Ruddlesden–Popper O$_{7}$Sr$_{3}$V$_{2}$
functional: r2SCAN
net magnetic moment μ: 0.2 Bohr magnetons per atom

Ba$_{2}$NiO$_{6}$Pt (Fm-3m, No. 225)
functional: PBEsol+SOC
net magnetic moment μ: 0.3 Bohr magnetons per atom

Ca$_{2}$CrO$_{4}$ (I4/mmm, No. 139)
functional: r²SCAN+rVV10
net magnetic moment μ: 0.3 Bohr magnetons per atom

rutile VO2 (P42/mnm), spins parallel
functional: LDA
net magnetic moment μ: 0.3 Bohr magnetons per atom